Simulation summary

At the r²SCAN level, CrBON (space group Pmc21, #26) shows a magnetic moment of 0.00 μB/atom.